First-principles data

Formula & Case & Theory & Remark & Effective correlation energy U (charge -1) [eV] \\
\hline
interstitial O near the interface of SiO$_{2}$ on the polar faces of 4H-SiC & 3.9 Å deep in amorphous SiO$_{2}$, counted from interface 2 (C face (000$\bar{1}$) of 4H-SiC), coordinated by 2 Si at charge 0, by 2 Si at charge -2 & TASK & one site in one model; includes a wider rearrangement of the stack; its rebonding leaves an atom further out short of a bond; the defect moves or rebonds away from this site; not converged with the cell's size; its depth differs with its charge; the same calculation in HSE06 missed its lab check & -0.45 \\